* Mn₂TiSb (Fm3̄m, No. 225): PBEsol+DMFT highest long-lived on-site d-electron moment in the paramagnetic (PM) phase 1.740 μB, max. instantaneous d moment 2.587 μB
* CoMnTiGe (F4̄3m, No. 216), neutral point defect Ge_Co, 32-atom cell: PBEsol+DMFT highest long-lived on-site d-electron moment in the paramagnetic (PM) phase 0.322 μB, max. instantaneous d moment 1.851 μB
* Co (Fm3̄m, No. 225): PBEsol+DMFT highest long-lived on-site d-electron moment in the paramagnetic (PM) phase 0.610 μB, max. instantaneous d moment 1.575 μB, mass enhancement factor 1.972
* GaMn (R3̄m, No. 166), point defect Cr_Mn (site 1 of 3), 1 in 13: PBEsol+DMFT highest long-lived on-site d-electron moment in the paramagnetic (PM) phase 2.916 μB, max. instantaneous d moment 3.243 μB
* GaMn₄CuSe₈ (I4̄m2, No. 119): PBEsol+DMFT highest long-lived on-site d-electron moment in the paramagnetic (PM) phase 3.941 μB, max. instantaneous d moment 4.064 μB
* B2 FeCo (Pm3̄m, No. 221): PBEsol+DMFT highest long-lived on-site d-electron moment in the paramagnetic (PM) phase 2.319 μB, max. instantaneous d moment 2.621 μB
* MgSiO3 post-perovskite (Cmcm), Pd substituting for Mg, 1 in 12: PBEsol+DMFT highest long-lived on-site d-electron moment in the paramagnetic (PM) phase 1.644 μB, max. instantaneous d moment 1.730 μB
* Ti2RuRhCo2Al2 (P-4m2): PBEsol+DMFT highest long-lived on-site d-electron moment in the paramagnetic (PM) phase 0.289 μB, max. instantaneous d moment 1.550 μB, mass enhancement factor 1.393
* PtNbGe (P6̄m2, No. 187): PBEsol+DMFT highest long-lived on-site d-electron moment in the paramagnetic (PM) phase 0.158 μB, max. instantaneous d moment 1.747 μB, mass enhancement factor 1.107
* In₂Au₇MnSb₂ (I4/mmm, No. 139): PBEsol+DMFT (remark: not the ground state) highest long-lived on-site d-electron moment in the paramagnetic (PM) phase 3.889 μB, max. instantaneous d moment 3.958 μB
* TiF (R3̄m, No. 166): PBEsol+DMFT highest long-lived on-site d-electron moment in the paramagnetic (PM) phase 0.079 μB, max. instantaneous d moment 1.552 μB, mass enhancement factor 1.245
* TiW2NbO8 (Imm2), (010) surface, 6.9 Å film: PBEsol+DMFT highest long-lived on-site d-electron moment in the paramagnetic (PM) phase 0.179 μB, max. instantaneous d moment 1.445 μB, mass enhancement factor 1.056
* TaAlTiNaO₆ (R3, No. 146): PBEsol+DMFT highest long-lived on-site d-electron moment in the paramagnetic (PM) phase 0.740 μB, max. instantaneous d moment 1.320 μB
* KFeAs (P4/nmm): PBEsol+DMFT highest long-lived on-site d-electron moment in the paramagnetic (PM) phase 0.637 μB, max. instantaneous d moment 1.888 μB, mass enhancement factor 1.698
* Ga₄Pd₃PtCa₂ (P4̄m2, No. 115), neutral point defect Ga_Pd (4-fold site), 30-atom cell: PBEsol+DMFT highest long-lived on-site d-electron moment in the paramagnetic (PM) phase 0.014 μB, max. instantaneous d moment 0.704 μB
* Rh₂Ir (I4₁/amd, No. 141), (001) face, 5.7 Å film: PBEsol+DMFT highest long-lived on-site d-electron moment in the paramagnetic (PM) phase 0.137 μB, max. instantaneous d moment 1.314 μB, mass enhancement factor 1.146